DFT results

m-HfO₂, La_Hf–Fᵢ pair, charge -2, atom: F with 3 Hf at 2.21 to 2.83 Å, 7 O at 2.35 to 2.72 Å and 1 La at 2.47 Å, part of the defect / HSE06 ΔSCF on r²SCAN geometries (remark: such values missed their lab check, which had only other elements) / core-level F 1s binding-energy shift (relative to F on O's site at charge +1) -2.15 eV